Relaxed structures from a DFT study of these cases:
- solid V2(C8H6)(C5H5)2 (C8H6 has SMILES C1=CC2=CC=CC2=C1); molecular crystal
- gaseous V2(C8H6)(C5H5)2 (C8H6 has SMILES C1=CC2=CC=CC2=C1)

They can include metastable forms, forms that only their symmetry keeps from distorting, and reference structures, such as a clean host or a free molecule. Many lattices were held, and may come from another functional.

The crystal (V2(C8H6)(C5H5)2), relaxed in rev-vdW-DF2 with the lattice free:
{"group": "P2_1/c", "cell": {"a": 15.631, "b": 7.694, "c": 11.319, "beta": 102.75}, "sites": [["C", "4e", 0.0685, 0.6799, 0.8747], ["C", "4e", 0.091, 0.0834, 0.8919], ["C", "4e", 0.0972, 0.6314, 0.9985], ["C", "4e", 0.1163, 0.0894, 0.0204], ["C", "4e", 0.1389, 0.6527, 0.8154], ["C", "4e", 0.1664, 0.0869, 0.84], ["C", "4e", 0.1856, 0.5738, 0.016], ["C", "4e", 0.2093, 0.1243, 0.0507], ["C", "4e", 0.2113, 0.5867, 0.9028], ["C", "4e", 0.2409, 0.123, 0.9382], ["C", "4e", 0.2818, 0.1731, 0.148], ["C", "4e", 0.3325, 0.1716, 0.9679], ["C", "4e", 0.3531, 0.2168, 0.0931], ["C", "4e", 0.3627, 0.7186, 0.2139], ["C", "4e", 0.3813, 0.6595, 0.1027], ["C", "4e", 0.4164, 0.633, 0.7518], ["C", "4e", 0.4454, 0.7287, 0.5715], ["C", "4e", 0.4675, 0.6009, 0.664], ["H", "4e", 0.0045, 0.7336, 0.8334], ["H", "4e", 0.0244, 0.0605, 0.8403], ["H", "4e", 0.0576, 0.6364, 0.0666], ["H", "4e", 0.0729, 0.0827, 0.0831], ["H", "4e", 0.1393, 0.6792, 0.7209], ["H", "4e", 0.1658, 0.0812, 0.7438], ["H", "4e", 0.2251, 0.5221, 0.0996], ["H", "4e", 0.2738, 0.5484, 0.8836], ["H", "4e", 0.2799, 0.1883, 0.2428], ["H", "4e", 0.3175, 0.6608, 0.2637], ["H", "4e", 0.3546, 0.5439, 0.0533], ["H", "4e", 0.3763, 0.1822, 0.9056], ["H", "4e", 0.4174, 0.2408, 0.6436], ["H", "4e", 0.4175, 0.554, 0.832], ["H", "4e", 0.4721, 0.7385, 0.4906], ["H", "4e", 0.4865, 0.5061, 0.3335], ["V", "4e", 0.1817, 0.6407, 0.4602], ["V", "4e", 0.322, 0.5668, 0.5738]]}

A free molecule (18 C, 16 H and 2 V atoms), relaxed in rev-vdW-DF2:
36
pbc="F F F"
H -1.834 -3.063 2.23
H -1.993 -0.591 3.307
H 0.671 -3.413 1.29
H 0.411 0.593 3.039
H 2.075 -1.178 1.814
H 3.054 -0.656 -0.044
H 2.995 0.572 -2.44
H 2.119 1.102 1.811
H 2.005 3.06 -2.083
H 1.444 3.375 0.538
H -3.33 -2.146 0.309
H -0.131 2.209 -3.3
H -1.443 -2.762 -1.496
H -3.343 0.502 0.753
H 0.251 -0.446 -3.425
H -1.631 2.818 -1.161
C -1.024 -2.34 2.291
C -1.11 -1.034 2.853
C 0.293 -2.522 1.788
C 0.155 -0.405 2.694
C 1.024 -1.329 2.035
C 2.696 0.354 -0.229
C 2.683 1.006 -1.493
C 2.189 1.271 0.742
C 2.167 2.32 -1.303
C 1.863 2.483 0.076
C -2.701 -1.423 -0.21
C -0.569 1.482 -2.616
C -1.672 -1.764 -1.131
C -2.679 -0.025 0.073
C -0.315 0.08 -2.66
C -1.324 1.819 -1.459
C -1.094 -0.521 -1.596
C -1.726 0.572 -0.842
V -0.712 -0.822 0.63
V 0.537 0.825 -0.781
